Q: What does HSEsol+SOC give for ScSb3Se4Te2 (Cm)?
A: The computed lowest direct band-gap energy E_dir is 0.865 eV.